DFT results

- Cu5In (space group P-62m, No. 189): r2SCAN volume per atom 13.0 Å³ per atom
- AlBa2O6Ta (space group Fm-3m, No. 225), P = 8 GPa: LDA volume per atom 11.7 Å³ per atom
- C4GePb2Si2Sn (space group P1, No. 1): HSE06 a 5.090 angstrom, b-axis length 6.033 angstrom, lattice constant c 6.185 angstrom, mass density 7.379 g/cm³, average nearest-neighbor distance ⟨d_NN⟩ 2.048 angstrom, shortest Sn–X distance (X in the first shell) 2.192 angstrom
- Br2Sr2Te (space group P-3m1, No. 164): HSE06+D3(BJ) volume per atom 33.7 Å³ per atom